gaseous RuHCl3, name: trichlorohydridoruthenium | ωB97M-V//ωB97X-D3(BJ) (remark: not checked against measurements; a ground state's spin is unsure) | vertical ionization energy: 9.71 eV | adiabatic ionization energy (AIE) including structural rearrangement of the cation: 9.31 eV | vertical EA: 2.81 eV | AEA: 3.53 eV | anion VDE: 3.80 eV